Calculated properties

Hf2 N3 W2 in Imm2 | HSE06 | theoretical energy band gap: 0.00 eV
Cu1 Fr5 O2 Po1 in P4/mmm, +1.5% uniaxial deformation along [110] | LC-ωPBE | theoretical energy band gap: 6.03 eV
Mg2In3AlO8 in R-3m, on the lattice of Cd2In3AlO8 | HSE06 | theoretical energy band gap: 3.29 eV
As1 Ga2 N1 in P-4m2, +3% [110]/[001] shear strain | HSE06 | theoretical energy band gap: 0.56 eV